First-principles data

Q: What does r2SCAN+rVV10 give for amorphous Ta60Si40 oxide (remark: a learned potential made the glass)?
A: The Cahill-Pohl minimum thermal conductivity at 300 K is 0.81 W/(m K), the Cahill minimum lattice thermal conductivity κ$_{min}$ at high temperature is 0.88 W/(m K), the compressional wave velocity is 4.34 km s⁻¹ and the shear wave velocity is 2.50 km s⁻¹.